DFT results

With PET-OMat-S (machine-learned potential), we obtain for CsTlAg2Br4 in I222 a lowest optical phonon at the zone centre (negative if imaginary) of 17.80 cm⁻¹. With DFT (r2SCAN), we obtain for Co2N in P-31m, No. 162 a density of 8.223 g/cm³, a mean distance to the nearest neighbour of 1.882 Å, a lattice constant a of 4.675 Å, a lattice constant c of 4.221 Å and a shortest distance from Co to another atom of 1.882 Å. In experiments on Co2N (Pnnm), the density is 7.66 g/cm³ (X-ray density). Calculations on Ta5W4Ni in P4/mmm with DFT (r2SCAN) yield a density of states within about 0.2 eV of the Fermi level of 0.807 states/eV per atom. With N12, we obtain for LiCa2AgCl6 in R3, No. 146 (at p = 0.5 GPa) an onset of strong absorption (10 per μm) of 5.311 eV, a reflectance at 589 nm of 8.874 %, a refractive index at 589 nm of 1.849, an extinction coefficient at 589 nm of 0.000, a refractive index at 193 nm of 2.440 and an extinction coefficient at 193 nm of 0.547.